Computed values

We ran r2SCAN+rVV10 on IrTeBr (C2/m, No. 12) and found that its average volume per atom is 26 Å³/atom. We ran r2SCANh on the sodium beryllium phosphide NaBeP (P4/nmm, No. 129) and found that its formation energy per atom is -0.6 eV atom⁻¹.